AlMe2Cl adsorbed on amorphous HfO2 with 6.7 OH per nm², 0.84 intact molecules per nm² by rev-vdW-DF2//r2SCAN+rVV10 (remark: not checked against measurements; one small patch, and a learned potential made the glass; counts from the monomer, though the vapour can be largely dimers) -> electronic adsorption energy ΔE_ads, exothermic negative -1.88 eV